Simulation summary

| Crystal | Theory | Hirshfeld charge of Pt in the first reactant [e] | d(N–H) of the reacting bond in the second reactant [Å] | Mayer bond order of the reacting N-H bond in the second reactant | Charge on the nitrogen centre in the second reactant by Hirshfeld partitioning [e] |
|---|---|---|---|---|---|
| oxidative addition Pt(CH3)2(CO)(g) + NH3(g) → PtH(CH3)2(NH2)(CO)(g) | ωB97X-D3(BJ) | 0.26 | 1.01 | 1.00 | -0.33 |